First-principles data

PET-MAD-S 1.6 (machine-learned potential) predicts that monoclinic palladium platinum cobalt oxide (PdPtCo₂O₄) [P2/m, no. 10] (+1.5% equibiaxial strain in (010)) has an atomic volume of 10.4 Å^3/atom.